Computed values

tetragonal La3Au2Zn [P4/mmm, No. 123] / r2SCAN / average Bader charge of La: 1.38 e / average Bader charge of Au: -1.50 e / average Bader charge of Zn: -1.12 e